Relaxed structures from a DFT study of O on Sb's site at the Sb core of the 30° Shockley partial in GaSb (F-43m)

They can include metastable forms and reference structures, such as a clean host or a free molecule. Learned potentials proposed many of the starting structures, and made any amorphous part.

The defect in the dipole's cell (Ga288OSb287, charge +1), relaxed in r2SCAN:
576
Lattice="23.1983 -21.2788 1.0439 21.9976 21.2788 -0.9209 0 0 17.3492" pbc="T T T"
Sb 13.516 10.165 -0.394
Ga 16.037 11.04 -0.253
Ga 31.082 11.109 -0.295
Sb 18.586 6.622 -0.207
Sb 26.129 6.633 -0.165
Ga 21.098 7.502 -0.166
Ga 28.625 7.523 -0.216
Sb 21.081 10.162 -0.181
Sb 28.6 10.182 -0.219
Ga 23.589 11.046 -0.172
Sb 16.072 13.71 -0.22
Ga 26.106 14.595 -0.159
Ga 18.636 3.966 -0.13
Ga 26.197 3.975 -0.106
Sb 23.603 13.705 -0.131
Ga 18.593 14.589 -0.146
Sb 26.14 17.249 -0.079
Sb 18.668 17.252 -0.051
Ga 21.19 18.15 -0.025
Ga 16.36 0.425 0.106
Ga 23.817 0.429 0.051
Sb 18.996 -3.984 0.235
Sb 13.87 -0.457 0.165
Ga 14.029 -3.096 0.305
Ga 29.071 -3.098 0.264
Sb 34.232 -3.88 0.434
Ga 34.215 -6.569 0.533
Ga 11.574 -6.625 0.598
Sb 9.087 -7.528 0.664
Sb 11.555 -3.965 0.654
Ga 6.633 -3.135 0.76
Ga 36.777 -3.039 0.932
Sb 6.863 -0.488 0.95
Ga 4.391 0.453 1.098
Sb 44.62 -0.462 1.192
Ga 42.14 0.446 1.258
Sb 4.609 3.107 1.312
Sb 36.946 -0.393 1.421
Ga 7.177 3.918 1.407
Ga 11.512 0.1 1.504
Sb 7.206 6.598 1.496
Ga 37.32 4.066 1.63
Sb 12.123 2.82 1.728
Sb 37.355 6.708 1.673
Ga 9.73 7.483 1.674
Ga 12.257 11.086 1.745
Sb 34.836 3.223 1.834
Sb 14.732 6.502 1.843
Ga 32.361 7.581 1.808
Sb 32.342 10.223 1.838
Ga 14.718 3.78 1.915
Sb 29.887 6.644 1.94
Ga 17.26 7.437 1.942
Sb 17.28 10.12 1.926
Ga 29.948 3.986 2.008
Sb 22.369 6.626 2.008
Ga 24.873 7.515 2.003
Sb 24.854 10.176 1.993
Ga 19.799 11.019 1.983
Ga 27.356 11.077 1.956
Sb 19.833 13.689 2.025
Sb 27.369 13.741 1.995
Ga 22.346 14.582 2.044
Sb 32.528 -0.436 2.132
Sb 19.923 3.084 2.056
Sb 27.461 3.091 2.065
Ga 22.428 3.967 2.072
Sb 22.411 17.244 2.138
Ga 24.923 18.141 2.118
Sb 25.126 -0.455 2.208
Ga 20.058 0.431 2.239
Ga 27.621 0.434 2.167
Sb 17.564 -0.45 2.309
Sb 20.274 -18.166 2.391
Ga 22.779 -17.27 2.352
Sb 22.845 -14.613 2.439
Ga 25.358 -13.732 2.446
Ga 22.835 -6.644 2.444
Sb 22.77 -3.987 2.371
Ga 17.727 -3.103 2.396
Ga 25.274 -3.11 2.374
Ga 17.853 -13.703 2.506
Sb 17.857 -11.053 2.534
Sb 25.379 -11.072 2.478
Ga 20.358 -10.175 2.482
Ga 27.897 -10.198 2.521
Sb 20.332 -7.52 2.464
Sb 27.886 -7.536 2.494
Ga 15.313 -6.625 2.548
Sb 15.239 -3.977 2.506
Sb 30.358 -3.982 2.476
Ga 32.867 -3.055 2.531
Ga 30.4 -6.644 2.573
Sb 32.946 -11.112 2.677
Ga 12.842 -10.174 2.674
Sb 12.825 -7.524 2.72
Sb 35.48 -7.509 2.736
O 10.167 -0.802 2.67
Ga 34.816 0.709 2.67
Ga 7.872 -6.62 2.849
Ga 10.28 -2.764 2.769
Sb 7.875 -3.95 2.921
Ga 38.011 -6.66 2.979
Ga 8.475 0.143 3.035
Sb 38.07 -3.995 3.075
Ga 40.618 -3.128 3.166
Sb 3.102 -0.472 3.215
Ga 0.622 0.452 3.285
Sb 40.9 -0.472 3.41
Ga 38.429 0.398 3.522
Sb 8.504 2.883 3.526
Sb 38.543 3.092 3.744
Ga 10.998 3.832 3.892
Sb 11.001 6.531 3.863
Ga 36.11 7.582 3.858
Sb 13.515 10.154 3.935
Ga 33.629 4.178 3.993
Sb 33.591 6.787 3.989
Ga 13.508 7.467 3.984
Ga 31.092 11.075 4.03
Sb 16.088 3.018 4.13
Sb 18.567 6.598 4.125
Ga 28.631 7.525 4.114
Sb 28.598 10.179 4.113
Ga 16.032 11.042 4.08
Sb 16.06 13.714 4.117
Sb 23.703 3.085 4.249
Sb 31.21 3.095 4.16
Ga 18.604 3.935 4.191
Ga 26.197 3.969 4.227
Sb 26.136 6.628 4.168
Ga 21.082 7.488 4.164
Sb 21.074 10.15 4.153
Ga 23.582 11.039 4.162
Sb 23.602 13.7 4.202
Ga 18.582 14.588 4.194
Ga 26.106 14.591 4.178
Sb 13.542 -0.489 4.285
Ga 31.281 0.412 4.309
Sb 26.147 17.247 4.271
Sb 18.646 17.252 4.298
Ga 21.166 18.148 4.316
Sb 21.376 -0.453 4.388
Sb 28.81 -0.455 4.389
Ga 16.086 0.357 4.398
Ga 23.866 0.431 4.368
Sb 24.018 -18.163 4.515
Ga 26.544 -17.274 4.522
Ga 21.5 -3.107 4.527
Ga 19.028 -17.27 4.575
Sb 26.611 -14.616 4.616
Ga 21.591 -13.725 4.614
Sb 21.607 -11.067 4.648
Ga 24.115 -10.187 4.641
Sb 24.095 -7.529 4.621
Ga 26.607 -6.656 4.646
Ga 19.076 -6.64 4.634
Sb 19.007 -3.988 4.561
Sb 26.548 -3.998 4.565
Ga 29.055 -3.102 4.607
Sb 19.09 -14.612 4.656
Ga 29.14 -13.746 4.679
Sb 29.168 -11.077 4.703
Ga 16.606 -10.17 4.71
Sb 16.581 -7.522 4.696
Ga 14.008 -3.039 4.694
Sb 14.113 -11.058 4.807
Ga 31.691 -10.188 4.818
Sb 31.703 -7.508 4.766
Sb 34.252 -3.883 4.768
Ga 11.523 -6.57 4.852
Ga 34.224 -6.572 4.866
Sb 11.502 -3.884 4.884
Sb 9.073 -7.553 4.995
Ga 6.647 -3.14 5.146
Ga 36.82 -3.081 5.248
Sb 6.978 -0.497 5.225
Ga 34.901 0.703 5.185
Ga 4.465 0.442 5.327
Sb 44.539 -0.461 5.552
Ga 42.054 0.447 5.642
Sb 4.614 3.096 5.63
Sb 37.187 -0.462 5.705
Ga 7.18 3.897 5.665
Sb 7.211 6.584 5.782
Ga 37.344 4.072 5.924
Sb 37.363 6.711 6.005
Ga 9.732 7.466 5.994
Sb 34.875 3.203 6.084
Ga 12.257 11.079 6.077
Sb 12.317 2.967 6.153
Sb 14.79 6.597 6.188
Ga 32.354 7.586 6.191
Sb 32.338 10.224 6.194
Ga 14.82 3.926 6.263
Ga 29.938 3.989 6.307
Sb 22.36 6.615 6.339
Sb 29.879 6.646 6.279
Ga 17.306 7.489 6.281
Ga 24.864 7.496 6.333
Sb 17.303 10.156 6.259
Sb 24.834 10.152 6.327
Ga 19.818 11.037 6.318
Ga 27.334 11.032 6.294
Sb 27.325 13.682 6.337
Sb 32.746 -0.379 6.414
Sb 19.917 3.078 6.379
Sb 27.454 3.09 6.404
Ga 22.422 3.958 6.401
Sb 19.844 13.7 6.357
Ga 22.354 14.59 6.377
Ga 24.916 18.157 6.449
Sb 17.576 -0.465 6.511
Ga 20.066 0.425 6.513
Ga 27.574 0.433 6.547
Sb 22.412 17.251 6.468
Sb 25.094 -0.459 6.569
Ga 12.608 0.322 6.646
Sb 20.257 -18.164 6.733
Ga 22.767 -17.267 6.691
Sb 22.766 -3.989 6.71
Ga 17.746 -3.108 6.724
Ga 25.269 -3.112 6.712
Sb 22.837 -14.61 6.778
Ga 17.858 -13.7 6.836
Ga 25.35 -13.724 6.78
Sb 25.378 -11.064 6.813
Ga 20.357 -10.175 6.821
Sb 20.33 -7.522 6.805
Sb 27.894 -7.523 6.829
Ga 22.832 -6.645 6.784
Sb 15.271 -4.017 6.808
Sb 30.38 -3.959 6.806
Sb 17.857 -11.051 6.871
Ga 27.898 -10.187 6.857
Ga 15.32 -6.66 6.871
Ga 30.413 -6.627 6.905
Ga 32.896 -3.017 6.852
Sb 32.947 -11.124 7.005
Ga 12.842 -10.185 6.971
Sb 12.823 -7.539 6.963
Sb 35.475 -7.514 7.075
Ga 7.819 -6.721 7.191
Ga 10.313 -3.243 7.181
Ga 38.003 -6.66 7.328
Sb 7.825 -4.088 7.283
Sb 38.05 -3.991 7.441
Ga 40.591 -3.117 7.517
Sb 3.14 -0.454 7.481
Ga 7.96 0.455 7.523
Ga 0.659 0.452 7.566
Sb 10.32 -0.657 7.773
Sb 40.779 -0.45 7.803
Sb 8.406 3.07 7.892
Ga 38.288 0.49 7.957
Sb 38.51 3.154 8.097
Ga 10.993 3.875 8.232
Sb 10.988 6.564 8.21
Ga 36.107 7.585 8.194
Ga 33.644 4.016 8.307
Sb 33.625 6.674 8.315
Ga 13.508 7.49 8.325
Sb 13.517 10.171 8.276
Ga 16.041 11.045 8.417
Ga 31.075 11.07 8.374
Sb 16.159 3.074 8.469
Sb 31.176 3.123 8.488
Ga 18.658 3.971 8.534
Sb 18.597 6.629 8.465
Sb 26.122 6.622 8.506
Ga 21.105 7.504 8.504
Ga 28.619 7.505 8.455
Sb 21.082 10.163 8.492
Sb 28.59 10.157 8.453
Ga 23.587 11.043 8.501
Sb 16.072 13.713 8.452
Sb 23.593 13.702 8.543
Ga 18.593 14.592 8.526
Ga 26.092 14.587 8.516
Ga 31.405 0.478 8.559
Sb 23.695 3.08 8.585
Ga 26.191 3.967 8.565
Sb 26.124 17.243 8.602
Sb 18.662 17.255 8.623
Sb 21.322 -0.455 8.72
Sb 28.909 -0.445 8.69
Ga 16.454 0.433 8.716
Ga 23.815 0.424 8.712
Ga 21.182 18.153 8.651
Sb 24.023 -18.164 8.841
Ga 26.546 -17.272 8.847
Sb 14.013 -0.491 8.776
Ga 19.02 -17.265 8.919
Sb 26.613 -14.615 8.94
Sb 19.004 -3.99 8.9
Sb 26.557 -3.986 8.9
Ga 21.496 -3.107 8.866
Ga 29.069 -3.096 8.937
Sb 19.082 -14.606 8.997
Ga 29.147 -13.765 8.989
Ga 21.586 -13.723 8.954
Sb 21.607 -11.065 8.986
Sb 29.17 -11.089 9.027
Ga 24.115 -10.183 8.979
Sb 16.568 -7.535 9.039
Sb 24.101 -7.524 8.958
Ga 19.064 -6.644 8.972
Ga 26.613 -6.646 8.981
Ga 14.045 -3.145 8.988
Sb 14.09 -11.042 9.144
Ga 16.597 -10.183 9.051
Ga 31.69 -10.193 9.146
Sb 31.698 -7.511 9.1
Sb 34.233 -3.88 9.107
Ga 11.612 -6.812 9.201
Ga 34.216 -6.57 9.203
Sb 11.63 -4.203 9.219
Sb 9.082 -7.579 9.331
Ga 6.614 -3.134 9.46
Ga 36.779 -3.038 9.605
Sb 6.664 -0.458 9.628
Ga 4.231 0.478 9.732
Sb 44.614 -0.458 9.861
Ga 42.135 0.446 9.93
Sb 4.578 3.12 9.981
Ga 7.135 3.987 10.043
Sb 36.951 -0.392 10.098
Sb 7.188 6.647 10.146
Ga 37.317 4.075 10.31
Ga 9.726 7.497 10.341
Sb 37.349 6.72 10.356
Ga 12.26 11.094 10.416
Sb 12.364 3.049 10.473
Sb 34.835 3.226 10.511
Sb 14.811 6.631 10.521
Ga 32.36 7.571 10.485
Sb 32.342 10.21 10.514
Ga 14.871 3.97 10.599
Sb 29.883 6.638 10.616
Ga 17.326 7.513 10.618
Sb 17.311 10.174 10.601
Ga 27.34 11.041 10.629
Sb 10.38 -0.663 10.696
Sb 19.937 3.088 10.729
Sb 27.455 3.088 10.739
Ga 22.437 3.967 10.745
Ga 29.943 3.981 10.684
Sb 22.37 6.624 10.682
Ga 24.871 7.504 10.677
Sb 24.842 10.16 10.667
Ga 19.825 11.051 10.658
Sb 19.843 13.713 10.701
Sb 27.337 13.693 10.665
Ga 22.353 14.596 10.721
Sb 32.529 -0.434 10.807
Ga 27.611 0.432 10.842
Sb 22.409 17.256 10.815
Ga 24.916 18.153 10.794
Sb 17.63 -0.452 10.94
Sb 25.114 -0.456 10.883
Ga 12.755 0.444 10.882
Ga 20.107 0.437 10.901
Ga 22.771 -17.267 11.021
Sb 22.77 -3.987 11.046
Ga 25.274 -3.11 11.049
Sb 20.268 -18.166 11.062
Sb 22.842 -14.611 11.11
Ga 25.354 -13.728 11.113
Sb 25.377 -11.069 11.148
Sb 20.329 -7.522 11.141
Ga 22.833 -6.644 11.12
Sb 30.357 -3.98 11.148
Ga 17.759 -3.107 11.072
Ga 17.852 -13.704 11.183
Sb 17.854 -11.055 11.212
Ga 20.355 -10.177 11.159
Ga 27.895 -10.196 11.184
Sb 27.885 -7.533 11.163
Ga 15.321 -6.663 11.221
Ga 30.4 -6.642 11.242
Sb 15.28 -4.013 11.162
Ga 32.868 -3.054 11.204
Sb 32.946 -11.1 11.345
Ga 10.349 -3.245 11.323
Ga 34.819 0.71 11.346
Ga 12.85 -10.204 11.357
Sb 12.836 -7.564 11.396
Sb 35.482 -7.503 11.409
Ga 7.833 -6.706 11.514
Sb 7.852 -4.065 11.574
Ga 38.014 -6.656 11.653
Ga 8.128 0.458 11.679
Sb 38.072 -3.991 11.75
Ga 40.619 -3.125 11.844
Sb 3.063 -0.458 11.905
Ga 0.591 0.454 11.97
Sb 40.91 -0.469 12.092
Ga 38.436 0.399 12.2
Sb 8.444 3.075 12.197
Sb 38.544 3.094 12.42
Sb 10.997 6.582 12.541
Ga 11.017 3.894 12.572
Ga 36.105 7.596 12.55
Sb 13.52 10.181 12.614
Ga 33.628 4.179 12.672
Sb 33.589 6.789 12.67
Ga 13.517 7.502 12.663
Ga 31.096 11.068 12.708
Sb 16.152 3.092 12.816
Sb 31.208 3.096 12.837
Sb 18.597 6.631 12.804
Sb 26.136 6.628 12.845
Ga 21.106 7.508 12.843
Ga 28.632 7.523 12.792
Sb 21.088 10.168 12.829
Sb 28.6 10.176 12.789
Ga 16.041 11.06 12.758
Ga 23.594 11.051 12.839
Sb 16.065 13.729 12.795
Sb 23.703 3.086 12.929
Ga 18.661 3.973 12.877
Ga 26.197 3.969 12.906
Sb 23.61 13.711 12.878
Ga 18.588 14.598 12.873
Ga 26.114 14.599 12.85
Sb 26.171 17.258 12.93
Ga 31.279 0.412 12.984
Sb 18.65 17.26 12.976
Ga 21.17 18.154 12.997
Sb 13.86 -0.477 13.118
Sb 21.371 -0.45 13.079
Sb 28.805 -0.455 13.064
Ga 16.335 0.446 13.076
Ga 23.863 0.431 13.052
Sb 24.003 -18.16 13.187
Ga 26.522 -17.261 13.193
Sb 19.016 -3.989 13.244
Sb 26.548 -4 13.241
Ga 21.508 -3.105 13.207
Ga 19.03 -17.271 13.253
Sb 19.091 -14.612 13.334
Sb 26.602 -14.605 13.288
Ga 21.594 -13.727 13.291
Ga 29.125 -13.721 13.345
Sb 21.608 -11.068 13.324
Ga 24.117 -10.188 13.317
Sb 24.096 -7.53 13.297
Ga 26.61 -6.66 13.321
Ga 19.075 -6.643 13.314
Ga 14.019 -3.126 13.32
Ga 29.055 -3.103 13.282
Sb 29.163 -11.058 13.371
Ga 16.604 -10.174 13.393
Sb 16.579 -7.527 13.384
Sb 31.703 -7.5 13.437
Sb 34.253 -3.881 13.443
Sb 14.104 -11.041 13.515
Ga 31.689 -10.176 13.486
Ga 34.226 -6.569 13.541
Ga 11.556 -6.616 13.552
Sb 11.526 -3.95 13.574
Sb 9.084 -7.562 13.665
Ga 6.682 -3.135 13.785
Ga 36.822 -3.081 13.923
Sb 6.935 -0.472 13.89
Ga 34.902 0.702 13.861
Ga 4.441 0.452 14.02
Sb 44.553 -0.457 14.256
Ga 42.064 0.446 14.331
Sb 4.594 3.112 14.297
Ga 7.127 3.991 14.343
Sb 37.189 -0.462 14.38
Sb 7.193 6.651 14.465
Ga 37.346 4.071 14.601
Sb 37.365 6.71 14.685
Ga 9.723 7.51 14.667
Sb 12.33 3.054 14.822
Sb 34.877 3.202 14.76
Ga 12.26 11.091 14.759
Ga 14.839 3.967 14.94
Sb 14.804 6.63 14.863
Ga 32.355 7.596 14.872
Sb 17.311 10.172 14.936
Sb 32.339 10.237 14.88
Ga 29.939 3.993 14.985
Sb 22.368 6.625 15.021
Sb 29.881 6.652 14.958
Ga 17.32 7.51 14.956
Ga 24.872 7.507 15.012
Sb 24.845 10.165 15.004
Ga 19.827 11.049 14.994
Ga 27.346 11.052 14.969
Sb 19.854 13.71 15.035
Sb 27.348 13.706 15.008
Sb 32.746 -0.379 15.087
Sb 19.927 3.087 15.072
Sb 27.455 3.092 15.082
Ga 22.431 3.966 15.086
Ga 22.365 14.599 15.054
Sb 22.43 17.26 15.141
Ga 24.941 18.165 15.115
Ga 20.081 0.433 15.226
Ga 27.573 0.435 15.225
Sb 17.589 -0.455 15.265
Sb 25.092 -0.458 15.252
Ga 12.648 0.437 15.27
Sb 20.26 -18.165 15.412
Ga 22.77 -17.269 15.373
Sb 22.767 -3.989 15.391
Ga 17.749 -3.106 15.401
Ga 25.271 -3.113 15.39
Sb 22.84 -14.611 15.456
Ga 17.861 -13.7 15.515
Ga 25.354 -13.725 15.463
Sb 25.381 -11.065 15.491
Ga 20.359 -10.176 15.498
Ga 27.902 -10.192 15.54
Sb 20.331 -7.521 15.484
Sb 27.896 -7.526 15.507
Ga 22.834 -6.645 15.461
Sb 15.267 -4.001 15.491
Sb 30.381 -3.96 15.482
Ga 32.896 -3.017 15.527
Sb 17.858 -11.05 15.552
Ga 15.314 -6.648 15.553
Ga 30.414 -6.628 15.581
Sb 32.944 -11.092 15.68
Ga 12.833 -10.139 15.687
Sb 12.804 -7.479 15.718
Sb 35.477 -7.505 15.753
Ga 10.346 -3.118 15.847
Ga 7.845 -6.685 15.852
Sb 7.871 -4.044 15.934
Ga 38.005 -6.655 16.007
Sb 38.052 -3.988 16.119
Ga 8.037 0.491 16.14
Ga 40.594 -3.116 16.195
Sb 3.198 -0.451 16.203
Sb 10.432 -0.511 16.337
Ga 0.701 0.447 16.272
Sb 40.78 -0.451 16.484
Sb 8.376 3.111 16.525
Ga 38.288 0.486 16.633
Sb 38.515 3.148 16.771
Ga 10.941 3.913 16.897
Sb 10.974 6.591 16.867
Ga 36.108 7.588 16.871
Ga 33.645 4.018 16.982
Sb 33.626 6.677 16.991
Ga 13.498 7.481 17.006
Sb 16.131 3.061 17.145
Ga 31.408 0.479 17.232
Sb 31.178 3.124 17.163
Sb 23.701 3.085 17.267
Sb 21.323 -0.452 17.424
Sb 28.913 -0.445 17.364
Sb 24.033 -18.165 17.523
Ga 26.557 -17.276 17.533
Ga 21.491 -3.106 17.545
Ga 19.024 -17.266 17.597
Sb 26.618 -14.618 17.625
Ga 21.59 -13.724 17.631
Sb 24.104 -7.526 17.634
Ga 19.062 -6.639 17.649
Sb 26.559 -3.989 17.577
Sb 19.087 -14.608 17.673
Ga 29.152 -13.768 17.7
Sb 21.611 -11.066 17.662
Sb 29.172 -11.091 17.72
Ga 16.596 -10.171 17.729
Ga 24.119 -10.185 17.657
Sb 16.563 -7.519 17.722
Ga 26.616 -6.649 17.658
Sb 14.092 -11.037 17.829
Ga 31.689 -10.189 17.831
Sb 31.698 -7.509 17.78
